Simulation summary

Within r2SCAN meta-GGA, Rh2ZrGa [I4/mmm] is found to have a shear modulus μ of 75 GPa and a tensile modulus of 200 GPa.